Computed values

At the r²SCAN+rVV10 level, a polar Pca2_1 ZrO2(001) slab between the (110) faces of two tungsten electrodes shorted together (8 cation planes thick, bcc W strained to fit the film, abrupt single-domain model, polarization counted from cubic fluorite, with 1/2 N added for each outermost cation at its top interface, polarized away from the top interface, planes counted from the interface that the polarization points away from) (remark: not checked against measurements) shows a mean QTAIM charge of the cations in cation plane 7 of 2.67 e and a mean QTAIM charge of the cations in cation plane 8 of 2.28 e.
According to r²SCAN+rVV10, a short-circuited metal-insulator-metal stack (metal: Pt(111), insulator: wurtzite Al0.67Sc0.33N(0001)) (8 cation planes thick, ordered alloy with zigzag chains of the rarer cation, fcc Pt strained to fit the film, abrupt single-domain model, polarized from bottom to top, with one added N atom in the layer of cation plane 7 from the bottom, one per 55 Å², neutral cell, planes counted from the interface that the polarization points away from) (remark: not checked against measurements) has a mean QTAIM charge of the cations in cation plane 7 of 2.22 e and a mean QTAIM charge of the cations in cation plane 8 of 2.19 e.
According to r²SCAN+rVV10, a wurtzite-type ZnO(0001) layer contacted on both sides by grounded MoSi2(110) electrodes (8 cation planes thick, tetragonal MoSi2 strained to fit the film, abrupt single-domain model, planes counted from the interface that the polarization points away from) (remark: not checked against measurements; the electrode is strained by up to 5.6%) has a mean QTAIM charge of the cations in cation plane 7 of 1.26 e and a mean QTAIM charge of the cations in cation plane 8 of 1.00 e.
According to r²SCAN+rVV10, a shorted capacitor of polar (Pca21) Hf0.5Zr0.5O2 (001) between RuAl(110) electrodes (8 cation planes thick, ordered alloy, CsCl-type RuAl strained to fit the film, abrupt single-domain model, polarization counted from cubic fluorite, with 1 O removed for each outermost cation at its top interface, polarized toward the top interface, planes counted from the interface that the polarization points away from) (remark: not checked against measurements) has a mean QTAIM charge of the cations in cation plane 7 of 2.65 e and a mean QTAIM charge of the cations in cation plane 8 of 1.98 e.
According to r²SCAN+rVV10, the SrVO3(001)/BaTiO3(001)/SrRuO3(001) stack, listed top to bottom, with both electrodes SrO-terminated and tetragonal P4mm BaTiO3, short-circuited (17 cation planes thick, ending in TiO2, cubic perovskite SrRuO3 and cubic perovskite SrVO3 strained to fit the film, abrupt single-domain model, polarized away from the top interface, planes counted from the interface that the polarization points away from) (remark: not checked against measurements) has a mean QTAIM charge of the cations in cation plane 7 of 2.30 e, a mean QTAIM charge of the cations in cation plane 8 of 1.56 e, a mean QTAIM charge of the cations in cation plane 9 of 2.29 e, a mean QTAIM charge of the cations in cation plane 10 of 1.56 e, a mean QTAIM charge of the cations in cation plane 11 of 2.29 e and a mean QTAIM charge of the cations in cation plane 12 of 1.56 e.
At the r²SCAN+rVV10 level, a (001)-oriented ferroelectric PbZr0.5Ti0.5O3 film (P4mm) sandwiched between short-circuited VN(001) electrodes (17 cation planes thick, ending in PbO, ordered alloy, rock-salt VN strained to fit the film, abrupt single-domain model, planes counted from the interface that the polarization points away from) (remark: not checked against measurements) shows a mean QTAIM charge of the cations in cation plane 7 of 1.40 e, a mean QTAIM charge of the cations in cation plane 8 of 2.45 e, a mean QTAIM charge of the cations in cation plane 9 of 1.40 e, a mean QTAIM charge of the cations in cation plane 10 of 2.45 e, a mean QTAIM charge of the cations in cation plane 11 of 1.40 e and a mean QTAIM charge of the cations in cation plane 12 of 2.45 e.
According to r²SCAN+rVV10, a shorted capacitor of wurtzite ZnO (0001) between O-ended IrO2(101) electrodes (8 cation planes thick, rutile IrO2 strained to fit the film, abrupt single-domain model, planes counted from the interface that the polarization points away from) (remark: not checked against measurements) has a mean QTAIM charge of the cations in cation plane 7 of 1.27 e and a mean QTAIM charge of the cations in cation plane 8 of 1.24 e.
According to r²SCAN+rVV10, (0001)-oriented wurtzite Al0.67Sc0.33N between short-circuited titanium-terminated TiN(111) electrodes (8 cation planes thick, ordered alloy with zigzag chains of the rarer cation, rock-salt TiN strained to fit the film, single domain, with Ga in place of all the outermost cations at its top interface, polarized toward the top interface, planes counted from the interface that the polarization points away from) (remark: not checked against measurements; the electrode is strained by up to 5.6%; an interface reacted) has a mean QTAIM charge of the cations in cation plane 7 of 2.15 e and a mean QTAIM charge of the cations in cation plane 8 of 0.24 e.
According to r²SCAN+rVV10, a polar Pca2_1 Hf0.5Zr0.5O2(001) slab between the (110) faces of two molybdenum electrodes shorted together (8 cation planes thick, ordered alloy, bcc Mo strained to fit the film, abrupt single-domain model, polarization counted from cubic fluorite, with Al in place of the metal of the electrode's first plane at its top interface, polarized toward the top interface, planes counted from the interface that the polarization points away from) (remark: not checked against measurements) has a mean QTAIM charge of the cations in cation plane 7 of 2.66 e and a mean QTAIM charge of the cations in cation plane 8 of 2.24 e.
According to r²SCAN+rVV10, a ferroelectric Pca2_1 Hf0.5Zr0.5O2(001) film sandwiched between Ti-terminated TiN(111) electrodes under short-circuit conditions (8 cation planes thick, ordered alloy, rock-salt TiN strained to fit the film, abrupt single-domain model, polarization counted from cubic fluorite, with Y in place of all the outermost cations and 1/2 O removed for each outermost cation at its top interface, polarized away from the top interface, planes counted from the interface that the polarization points away from) (remark: not checked against measurements; the film became distorted at an interface) has a mean QTAIM charge of the cations in cation plane 7 of 2.54 e and a mean QTAIM charge of the cations in cation plane 8 of 1.99 e.
According to r²SCAN+rVV10, a short-circuited stack of SrO-terminated SrRuO3(001) bottom electrode, tetragonal P4mm PbTiO3 (001) film and Ir(001) top electrode (17 cation planes thick, ending in TiO2, cubic perovskite SrRuO3 and fcc Ir strained to fit the film, abrupt single-domain model, polarized away from the top interface, planes counted from the interface that the polarization points away from) (remark: not checked against measurements) has a mean QTAIM charge of the cations in cation plane 7 of 2.30 e, a mean QTAIM charge of the cations in cation plane 8 of 1.43 e, a mean QTAIM charge of the cations in cation plane 9 of 2.30 e, a mean QTAIM charge of the cations in cation plane 10 of 1.43 e, a mean QTAIM charge of the cations in cation plane 11 of 2.30 e and a mean QTAIM charge of the cations in cation plane 12 of 1.43 e.
At the r²SCAN+rVV10 level, a shorted capacitor of wurtzite Al0.67Sc0.33N (0001) on Ti-ended TiN(111) and under W(110) (8 cation planes thick, ordered alloy with zigzag chains of the rarer cation, rock-salt TiN and bcc W strained to fit the film, abrupt single-domain model, polarized toward the top interface, planes counted from the interface that the polarization points away from) (remark: not checked against measurements; the bottom electrode is strained by up to 5.6%) shows a mean QTAIM charge of the cations in cation plane 7 of 2.22 e and a mean QTAIM charge of the cations in cation plane 8 of 2.08 e.
According to r²SCAN+rVV10, a polar Pca2_1 HfO2(001) slab between the (110) faces of two tungsten electrodes shorted together (8 cation planes thick, bcc W strained to fit the film, abrupt single-domain model, polarization counted from cubic fluorite, with 1 O removed for each outermost cation at its top interface, polarized toward the top interface, planes counted from the interface that the polarization points away from) (remark: not checked against measurements) has a mean QTAIM charge of the cations in cation plane 7 of 2.63 e and a mean QTAIM charge of the cations in cation plane 8 of 1.87 e.
At the r²SCAN+rVV10 level, a tetragonal P4mm PbZr0.5Ti0.5O3(001) slab between two Ir-terminated IrAl(001) contacts held at the same potential (16 cation planes thick, ending in (Zr,Ti)O2 below and PbO above, ordered alloy, CsCl-type IrAl strained to fit the film, abrupt single-domain model, polarized away from the top interface, planes counted from the interface that the polarization points away from) (remark: not checked against measurements; the electrode is strained by up to 5.7%) shows a mean QTAIM charge of the cations in cation plane 7 of 1.40 e, a mean QTAIM charge of the cations in cation plane 8 of 2.47 e, a mean QTAIM charge of the cations in cation plane 9 of 1.40 e, a mean QTAIM charge of the cations in cation plane 10 of 2.46 e, a mean QTAIM charge of the cations in cation plane 11 of 1.40 e and a mean QTAIM charge of the cations in cation plane 12 of 2.47 e.
According to r²SCAN+rVV10, a ferroelectric Pca2_1 Hf0.5Zr0.5O2(001) film sandwiched between Zr-terminated ZrB2(0001) electrodes under short-circuit conditions (8 cation planes thick, ordered alloy, AlB2-type ZrB2 strained to fit the film, abrupt single-domain model, polarization counted from cubic fluorite, polarized from bottom to top, with one O moved from the film's outermost layer into the electrode at the top interface, one per 79 Å², neutral cell, planes counted from the interface that the polarization points away from) (remark: not checked against measurements; the moved atom left the layer that it was put in; the film became distorted at an interface) has a mean QTAIM charge of the cations in cation plane 7 of 2.40 e and a mean QTAIM charge of the cations in cation plane 8 of 1.95 e.
At the r²SCAN+rVV10 level, a ferroelectric Pca2_1 Hf0.5Zr0.5O2(001) film sandwiched between Ta-terminated TaN(111) electrodes under short-circuit conditions (8 cation planes thick, ordered alloy, rock-salt TaN strained to fit the film, abrupt single-domain model, polarization counted from cubic fluorite, with 1/2 N added for each outermost cation at its top interface, polarized toward the top interface, planes counted from the interface that the polarization points away from) (remark: not checked against measurements; an electrode reconstructed; the film became distorted at an interface) shows a mean QTAIM charge of the cations in cation plane 7 of 2.46 e and a mean QTAIM charge of the cations in cation plane 8 of 2.34 e.